the MoPt2-type Pt₂V(010) surface (Immm) (t_film = 3.8 Å) was studied in r²SCAN (remark: doubtful: it includes the strain energy of another functional's geometry), where its surface energy equals 2.74 J/m².
Sn substituting for As (next to 4 Ga) in AlGa₅P₃As₃ (P1) (1 of 9 replaced) was studied in GGA-PBEsol, where its calculated widest gap near the Fermi level equals 0.512 eV and its calculated gap between filled and empty levels equals 0.000 eV.